First-principles data

- monoclinic Ag₃In (space group C2/m, monoclinic), Pb replacing In (Pb_In), 16.7% Pb: DFT (PBE) D(E) averaged from about 0.4 eV below to about 0.4 eV above EF 0.293 states/eV per atom
- rhombohedral AlCu (space group R3̄m, rhombohedral), (112̄0) slab, 4.1 Å film: DFT (PBEsol) γ_surf 1.5 J/m2